[r2SCAN+rVV10] metal-ferroelectric-metal stack of (111)-oriented Pca2_1 Hf0.5Zr0.5O2 and Pt(111) electrodes at zero bias, 6 cation planes thick, ordered alloy, fcc Pt strained to fit the film, abrupt single-domain model, polarization counted from cubic fluorite, with 1/2 H added for each outermost cation at its top interface, polarized toward the top interface, at the interface that the polarization points toward (remark: not checked against measurements; an electrode reconstructed): areal density of O-H bonds = 2.2 per nm², shortest length of O-H bonds = 1.01 Å, mean length of O-H bonds = 1.01 Å
[r2SCAN+rVV10] (111)-oriented polar orthorhombic ZrO2 (space group Pca2_1) between short-circuited (0001)-oriented ruthenium electrodes, 6 cation planes thick, hcp Ru strained to fit the film, abrupt single-domain model, polarization counted from cubic fluorite, with 1/2 O added and 1/2 H added for each outermost cation at its top interface, polarized away from the top interface, at the interface that the polarization points away from (remark: not checked against measurements): areal density of O-H bonds = 2.2 per nm², shortest length of O-H bonds = 1.00 Å, mean length of O-H bonds = 1.00 Å